Computed values

The (100) surface of V-Ni-Ga compound V4NiGa in Cmmm (7.8 Å thick) was studied in SevenNet-0 (machine-learned potential), where its E_surf equals 2.24 J m⁻².
The (101) surface of FeNi2 in I41/amd (10.3 Å film) was studied in EAM (force field), where its E_surf equals 1.97 J m⁻².
Within r2SCAN+D3(BJ), the (100) surface of Sr2HgAsSb in Cmc21 (4.6 Å film) is found to have an E_surf of 0.80 J m⁻².
The (100) surface of C49 HfGe2 (9.5 Å thick) was studied in r2SCAN+SOC (remark: doubtful: it includes the strain energy of another functional's geometry), where its E_surf equals 1.71 J m⁻².